Computed values

PBEsol+D3(BJ) run on monoclinic ordered BiSbS1.5Te1.5 (#8), free-standing 2D crystal, 2 layers thick finished: ionization potential = 5.12 eV
PBE run on (11-20) rhombohedral InGaNAs surface (#160), 5.6 Å slab finished: ionization potential = 4.70 eV